antiperovskite Ti3AlN, cell and coordinates from the r²SCAN meta-GGA | LAK (remark: the lattice has imaginary phonons at 295 K in one or more functionals) | G/A (ballistic) across (001): 0.381 ×10¹⁵ S/m² | G/A (ballistic) across (110): 0.369 ×10¹⁵ S/m² | G/A (ballistic) across (111): 0.374 ×10¹⁵ S/m²
Ca2Zn3Sn6 (Cmcm, orthorhombic), crystal structure from r2SCAN, cell edges c, a, b in order of increasing length | LAK | G/A (ballistic) across (001): 0.244 ×10¹⁵ S/m² | G/A (ballistic) across (100): 0.237 ×10¹⁵ S/m² | G/A (ballistic) across (010): 0.159 ×10¹⁵ S/m² | G/A (ballistic) across (110): 0.237 ×10¹⁵ S/m² | G/A (ballistic) across (101): 0.241 ×10¹⁵ S/m² | G/A (ballistic) across (011): 0.242 ×10¹⁵ S/m²
Co2Si-type Pd2Sn, structure optimized with r2SCAN, axes chosen so that c > a > b | r2SCAN | G/A (ballistic) across (001): 0.465 ×10¹⁵ S/m² | G/A (ballistic) across (100): 0.546 ×10¹⁵ S/m² | G/A (ballistic) across (010): 0.578 ×10¹⁵ S/m² | G/A (ballistic) across (110): 0.577 ×10¹⁵ S/m² | G/A (ballistic) across (101): 0.505 ×10¹⁵ S/m² | G/A (ballistic) across (011): 0.554 ×10¹⁵ S/m²
beta-LiAl (Fd-3m), r2SCAN structure | LAK | G/A (ballistic) across (001): 0.139 ×10¹⁵ S/m² | G/A (ballistic) across (110): 0.140 ×10¹⁵ S/m² | G/A (ballistic) across (111): 0.138 ×10¹⁵ S/m²
Ca3Pd (Pnma, orthorhombic), crystal structure from r2SCAN, cell edges c, a, b in order of increasing length | r2SCAN | G/A (ballistic) across (111): 0.275 ×10¹⁵ S/m²
V2GaC MAX phase | RPBE (remark: not checked against measurements) | G/A (ballistic) across (0001): 0.448 ×10¹⁵ S/m² | G/A (ballistic) across (10-10): 0.664 ×10¹⁵ S/m² | G/A (ballistic) across (11-20): 0.667 ×10¹⁵ S/m² | G/A (ballistic) across (10-11): 0.663 ×10¹⁵ S/m² | orientation-averaged ballistic conductance per unit area: 0.615 ×10¹⁵ S/m²
BaPt4Ge12 (Im-3), r2SCAN structure | LAK | G/A (ballistic) across (001): 0.386 ×10¹⁵ S/m² | G/A (ballistic) across (110): 0.390 ×10¹⁵ S/m² | G/A (ballistic) across (111): 0.391 ×10¹⁵ S/m²
LaPdAs (P63/mmc, hexagonal), cell and coordinates from the r²SCAN meta-GGA | PBEsol | G/A (ballistic) across (0001): 0.0358 ×10¹⁵ S/m² | G/A (ballistic) across (10-10): 0.0799 ×10¹⁵ S/m² | G/A (ballistic) across (11-20): 0.0793 ×10¹⁵ S/m² | G/A (ballistic) across (10-11): 0.0749 ×10¹⁵ S/m²
Hf2GaSb3 (P-4m2, tetragonal), cell and coordinates from the r²SCAN meta-GGA | LAK | G/A (ballistic) across (001): 0.171 ×10¹⁵ S/m² | G/A (ballistic) across (100): 0.459 ×10¹⁵ S/m² | G/A (ballistic) across (110): 0.407 ×10¹⁵ S/m² | G/A (ballistic) across (101): 0.424 ×10¹⁵ S/m² | G/A (ballistic) across (111): 0.394 ×10¹⁵ S/m²
vulcanite CuTe (Pmmn, orthorhombic), r2SCAN-relaxed structure, a < b < c | HSE06 (remark: without dispersion, so weakly bound layers or chains may lie too far apart; the lattice has imaginary phonons at 295 K in one or more functionals) | G/A (ballistic) across (001): 0.0488 ×10¹⁵ S/m² | G/A (ballistic) across (100): 0.610 ×10¹⁵ S/m² | G/A (ballistic) across (010): 0.443 ×10¹⁵ S/m² | G/A (ballistic) across (110): 0.639 ×10¹⁵ S/m² | G/A (ballistic) across (101): 0.558 ×10¹⁵ S/m² | G/A (ballistic) across (011): 0.390 ×10¹⁵ S/m²
YPd5Al2 (I4/mmm, tetragonal), cell and coordinates from the r²SCAN meta-GGA | r2SCAN | G/A (ballistic) across (001): 0.240 ×10¹⁵ S/m² | G/A (ballistic) across (100): 0.376 ×10¹⁵ S/m² | G/A (ballistic) across (110): 0.423 ×10¹⁵ S/m² | G/A (ballistic) across (101): 0.375 ×10¹⁵ S/m² | G/A (ballistic) across (111): 0.417 ×10¹⁵ S/m²
Ta5As4 (I4/m, tetragonal), cell and coordinates from the r²SCAN meta-GGA | r2SCAN with spin–orbit coupling | G/A (ballistic) across (001): 0.265 ×10¹⁵ S/m² | G/A (ballistic) across (100): 0.167 ×10¹⁵ S/m² | G/A (ballistic) across (110): 0.164 ×10¹⁵ S/m² | G/A (ballistic) across (101): 0.255 ×10¹⁵ S/m² | G/A (ballistic) across (111): 0.248 ×10¹⁵ S/m²
AuTe2Cl (Cmcm), r2SCAN structure, axes a < c < b | PBEsol (remark: without dispersion, so weakly bound layers or chains may lie too far apart; its Fermi surface is small, so slight doping could change this greatly) | G/A (ballistic) across (001): 0.0510 ×10¹⁵ S/m² | G/A (ballistic) across (100): 0.0596 ×10¹⁵ S/m² | G/A (ballistic) across (010): 0.00735 ×10¹⁵ S/m² | G/A (ballistic) across (110): 0.0566 ×10¹⁵ S/m² | G/A (ballistic) across (101): 0.0618 ×10¹⁵ S/m² | G/A (ballistic) across (011): 0.0417 ×10¹⁵ S/m²
B2 PdBe (Pm-3m) | PBEsol (remark: not checked against measurements; the lattice has imaginary phonons at 295 K in one or more functionals) | G/A (ballistic) across (001): 0.928 ×10¹⁵ S/m² | G/A (ballistic) across (110): 0.915 ×10¹⁵ S/m² | G/A (ballistic) across (111): 0.946 ×10¹⁵ S/m² | orientation-averaged ballistic conductance per unit area: 0.930 ×10¹⁵ S/m²
Zr3Cu4Si2 (P-62m), r2SCAN structure | r2SCAN with spin–orbit coupling | G/A (ballistic) across (0001): 0.236 ×10¹⁵ S/m² | G/A (ballistic) across (10-10): 0.231 ×10¹⁵ S/m² | G/A (ballistic) across (11-20): 0.227 ×10¹⁵ S/m² | G/A (ballistic) across (10-11): 0.247 ×10¹⁵ S/m²
MoSn2 (P6222, hexagonal), cell and coordinates from the r²SCAN meta-GGA | PBEsol | G/A (ballistic) across (0001): 0.153 ×10¹⁵ S/m² | G/A (ballistic) across (10-10): 0.279 ×10¹⁵ S/m² | G/A (ballistic) across (11-20): 0.278 ×10¹⁵ S/m² | G/A (ballistic) across (10-11): 0.274 ×10¹⁵ S/m²
SrNi2Ge (P63/mmc, hexagonal) | LAK (remark: not checked against measurements) | G/A (ballistic) across (0001): 0.192 ×10¹⁵ S/m² | G/A (ballistic) across (10-10): 0.864 ×10¹⁵ S/m² | G/A (ballistic) across (11-20): 0.856 ×10¹⁵ S/m² | G/A (ballistic) across (10-11): 0.821 ×10¹⁵ S/m² | orientation-averaged ballistic conductance per unit area: 0.689 ×10¹⁵ S/m²
RhSb (Pnma, orthorhombic), structure optimized with r2SCAN, axes chosen so that c > a > b | r2SCAN with spin–orbit coupling | G/A (ballistic) across (001): 0.343 ×10¹⁵ S/m² | G/A (ballistic) across (100): 0.318 ×10¹⁵ S/m² | G/A (ballistic) across (010): 0.346 ×10¹⁵ S/m² | G/A (ballistic) across (110): 0.349 ×10¹⁵ S/m² | G/A (ballistic) across (101): 0.350 ×10¹⁵ S/m² | G/A (ballistic) across (011): 0.356 ×10¹⁵ S/m²
bcc Hg, cell and coordinates from the r²SCAN meta-GGA | HSE06 (remark: the lattice has imaginary phonons at 295 K in one or more functionals) | G/A (ballistic) across (001): 0.348 ×10¹⁵ S/m² | G/A (ballistic) across (110): 0.374 ×10¹⁵ S/m² | G/A (ballistic) across (111): 0.378 ×10¹⁵ S/m²
ZrCo2Si2 (I4/mmm, tetragonal) | TASK (remark: not checked against measurements) | G/A (ballistic) across (001): 0.735 ×10¹⁵ S/m² | G/A (ballistic) across (100): 0.497 ×10¹⁵ S/m² | G/A (ballistic) across (110): 0.481 ×10¹⁵ S/m² | G/A (ballistic) across (101): 0.534 ×10¹⁵ S/m² | G/A (ballistic) across (111): 0.508 ×10¹⁵ S/m² | orientation-averaged ballistic conductance per unit area: 0.585 ×10¹⁵ S/m²
face-centered cubic Tl, cell and coordinates from the r²SCAN meta-GGA | PBEsol (remark: the lattice has imaginary phonons at 295 K in one or more functionals) | G/A (ballistic) across (001): 0.929 ×10¹⁵ S/m² | G/A (ballistic) across (110): 0.898 ×10¹⁵ S/m² | G/A (ballistic) across (111): 0.952 ×10¹⁵ S/m²
Ca2SnGe2 (P4/mbm, tetragonal), cell and coordinates from the r²SCAN meta-GGA | HSE06 | G/A (ballistic) across (001): 0.253 ×10¹⁵ S/m² | G/A (ballistic) across (100): 0.410 ×10¹⁵ S/m² | G/A (ballistic) across (110): 0.395 ×10¹⁵ S/m² | G/A (ballistic) across (101): 0.359 ×10¹⁵ S/m² | G/A (ballistic) across (111): 0.376 ×10¹⁵ S/m²
LuIr3B2 (P6/mmm, hexagonal), cell and coordinates from the r²SCAN meta-GGA | r2SCAN with spin–orbit coupling | G/A (ballistic) across (0001): 0.631 ×10¹⁵ S/m² | G/A (ballistic) across (10-10): 0.319 ×10¹⁵ S/m² | G/A (ballistic) across (11-20): 0.319 ×10¹⁵ S/m² | G/A (ballistic) across (10-11): 0.572 ×10¹⁵ S/m²
Ca2Pd2Cd (Immm, orthorhombic), r2SCAN-relaxed structure, a < b < c | HSE06 | G/A (ballistic) across (001): 0.422 ×10¹⁵ S/m² | G/A (ballistic) across (100): 0.621 ×10¹⁵ S/m² | G/A (ballistic) across (010): 0.498 ×10¹⁵ S/m² | G/A (ballistic) across (110): 0.589 ×10¹⁵ S/m² | G/A (ballistic) across (101): 0.619 ×10¹⁵ S/m² | G/A (ballistic) across (011): 0.488 ×10¹⁵ S/m²
B2 LaTl, cell and coordinates from the r²SCAN meta-GGA | r2SCAN with spin–orbit coupling | G/A (ballistic) across (001): 0.274 ×10¹⁵ S/m² | G/A (ballistic) across (110): 0.284 ×10¹⁵ S/m² | G/A (ballistic) across (111): 0.273 ×10¹⁵ S/m²
Ni2Ga (P63/mmc, hexagonal), cell and coordinates from the r²SCAN meta-GGA | PBEsol (remark: the lattice has imaginary phonons at 295 K in one or more functionals) | G/A (ballistic) across (0001): 0.451 ×10¹⁵ S/m² | G/A (ballistic) across (10-10): 0.747 ×10¹⁵ S/m² | G/A (ballistic) across (11-20): 0.720 ×10¹⁵ S/m² | G/A (ballistic) across (10-11): 0.647 ×10¹⁵ S/m²
HfPtSi (Pnma, orthorhombic), structure optimized with r2SCAN, axes chosen so that c > a > b | HSE06 (remark: its Fermi surface is small, so slight doping could change this greatly) | G/A (ballistic) across (001): 0.0342 ×10¹⁵ S/m² | G/A (ballistic) across (100): 0.0344 ×10¹⁵ S/m² | G/A (ballistic) across (010): 0.0546 ×10¹⁵ S/m² | G/A (ballistic) across (110): 0.0515 ×10¹⁵ S/m² | G/A (ballistic) across (101): 0.0349 ×10¹⁵ S/m² | G/A (ballistic) across (011): 0.0512 ×10¹⁵ S/m²
Sr2Cu6P5 (I4/mmm, tetragonal), cell and coordinates from the r²SCAN meta-GGA | HSE06 | G/A (ballistic) across (001): 0.173 ×10¹⁵ S/m² | G/A (ballistic) across (100): 0.235 ×10¹⁵ S/m² | G/A (ballistic) across (110): 0.226 ×10¹⁵ S/m² | G/A (ballistic) across (101): 0.236 ×10¹⁵ S/m² | G/A (ballistic) across (111): 0.226 ×10¹⁵ S/m²
CrB-type SrGe (Cmcm), r2SCAN structure, axes c < a < b | HSE06 | G/A (ballistic) across (111): 0.202 ×10¹⁵ S/m²
Ti2InC (P63/mmc, hexagonal), cell and coordinates from the r²SCAN meta-GGA | PBEsol | G/A (ballistic) across (0001): 0.151 ×10¹⁵ S/m² | G/A (ballistic) across (10-10): 0.462 ×10¹⁵ S/m² | G/A (ballistic) across (11-20): 0.434 ×10¹⁵ S/m² | G/A (ballistic) across (10-11): 0.456 ×10¹⁵ S/m²
La2Ir3Ge5 (Ibam), r2SCAN structure, axes c < a < b | LAK | G/A (ballistic) across (001): 0.231 ×10¹⁵ S/m² | G/A (ballistic) across (100): 0.197 ×10¹⁵ S/m² | G/A (ballistic) across (010): 0.213 ×10¹⁵ S/m² | G/A (ballistic) across (110): 0.217 ×10¹⁵ S/m² | G/A (ballistic) across (101): 0.224 ×10¹⁵ S/m² | G/A (ballistic) across (011): 0.235 ×10¹⁵ S/m²
ordered PtCd0.5Zn0.5 (P4/mmm, tetragonal) | PBEsol (remark: not checked against measurements) | G/A (ballistic) across (001): 0.753 ×10¹⁵ S/m² | G/A (ballistic) across (100): 0.652 ×10¹⁵ S/m² | G/A (ballistic) across (110): 0.592 ×10¹⁵ S/m² | G/A (ballistic) across (101): 0.639 ×10¹⁵ S/m² | G/A (ballistic) across (111): 0.613 ×10¹⁵ S/m² | orientation-averaged ballistic conductance per unit area: 0.659 ×10¹⁵ S/m²